{"formula": "trigonal Sn4SbTe7", "sg": "#164", "xc": "r²SCAN+rVV10", "a-axis plasma frequency [eV]": 2.73, "unscreened plasma frequency along b [eV]": 2.73, "c-axis plasma energy ħω_p [eV]": 2.08, "max. eigenvalue of the ω_p tensor [eV]": 2.73}